PBE0@PBE run on Bi1 S6 Sb3, isolated sheet (remark: doubtful) finished: electron affinity = 4.64 eV
DFT (PBE) run on NbReS4, sheet finished: electron affinity = 4.51 eV
BLYP run on Cu2 O4 S1, isolated sheet finished: electron affinity = 3.24 eV
rev-vdW-DF2 run on Sn4SSeTe2, sheet (remark: doubtful) finished: electron affinity = 3.90 eV
HSE06+D3(BJ) run on Ag1 Bi1 P2 Te6, isolated sheet (remark: doubtful) finished: electron affinity = 4.38 eV
r2SCAN meta-GGA run on Mo1 S4 W1, isolated sheet finished: electron affinity = 4.22 eV
DFT (PBEsol) run on Mg2SnBr6, sheet, -0.8% biaxial strain in its plane finished: electron affinity = 3.38 eV
DFT (PBE) run on Bi4 Ge1 Sn1 Te8, isolated sheet finished: electron affinity = 4.30 eV
r2SCAN meta-GGA run on Mo1 O2, isolated sheet, biaxially strained in plane by +4% finished: electron affinity = 6.38 eV
DFT (PBEsol) run on Ga1 In1 Se3, isolated sheet (remark: doubtful) finished: electron affinity = 5.70 eV
DFT (PBE) run on LiGaI4, sheet finished: electron affinity = 5.09 eV
HSE06@PBE run on S1 Se1 W1, isolated sheet, biaxially strained in plane by +3.2% (remark: doubtful) finished: electron affinity = 3.58 eV